RuCoNiSi6 (space group P3m1, #156)
functional: PET-OMat-S (machine-learned potential)
elastic stiffness constant C44: 47.77 GPa

B2NP (space group P-6m2, #187)
functional: DFT (LDA)
elastic stiffness constant C44: 9.81 GPa
polycrystalline Poisson's ratio ν (Hill average): 0.277